First-principles data

* NaMoSO (R3m): r²SCAN+D3(BJ)-ATM volume 13.5 Å³ per atom
* zinc tin oxide (ZnSn3O4) (I4mm), -2% uniaxial strain along [001]: PBE+D3(BJ) mean electron mass 0.32 electron masses